HSE06 hybrid DFT run on Zn5Hg2S7 [I-4m2] finished: volume per atom = 21.5 Å³ per atom
GGA-PBEsol run on W2Ca2N5 [C2/m], +1.5% shear strain between [010] and [001] finished: electronic DOS in a window of about ±0.2 eV centered on the Fermi energy = 0.191 states/eV per atom, strain energy per atom = 0.576 meV/atom, shear stress = 0.847 GPa